compound, case, method, remark, segregation energy ΔE_seg from a bulk Mo substitutional site (negative if bound) [eV]
Ru at the bcc-Mo Σ17 (530)[001] symmetric tilt grain boundary, "segregation site: most open Mo, boundary area per solute atom = 0.87 nm²", r2SCAN, this method missed its lab check, -0.44